Simulation summary

Within transition-state theory on optB88-vdW//r²SCAN+rVV10, the reaction SiMe2Cl2 → C2H5Cl2Si* + H* (by C-H scission; SiMe2Cl2 = dichlorodimethylsilane) on bare Cu(111) surface (A = 0.88 nm², P = 10 Pa) (remark: r2SCAN+rVV10 missed its lab check on sticking probabilities; assumes that the H is carried off; with estimated vibrations) is found to have a log10 of the site-normalised net rate (s⁻¹) at 150 °C, parallel reactions not considered of -12.1, a log10 of the site-normalised net rate (s⁻¹) at 250 °C, parallel reactions not considered of -9.7, a log10 of the site-normalised net rate (s⁻¹) at 350 °C, parallel reactions not considered of -8.1 and a log10 of the site-normalised net rate (s⁻¹) at 450 °C, parallel reactions not considered of -6.8. The reaction O-H* + Hf(OtBu)4 → O-Hf(OtBu)3* + tBuOH (Hf(OtBu)4 = tetrakis(tert-butoxo)hafnium) on amorphous InGaZnO4 with 6.9 OH per nm² (2.33 nm² cell, gas at 10 Pa) was studied in transition-state theory on rev-vdW-DF2//r²SCAN+rVV10 (remark: this method missed its lab check on sticking probabilities; includes a rearrangement of the surface; one patch of a glass that a learned potential made; the adsorbed molecule has a nearly broken bond; the slab has a lower form), where its log10 of the site-normalised net rate (s⁻¹) at 150 °C, parallel reactions not considered equals 4.1, its log10 of the site-normalised net rate (s⁻¹) at 250 °C, parallel reactions not considered equals 4.0, its log10 of the site-normalised net rate (s⁻¹) at 350 °C, parallel reactions not considered equals 4.0 and its log10 of the site-normalised net rate (s⁻¹) at 450 °C, parallel reactions not considered equals 4.0.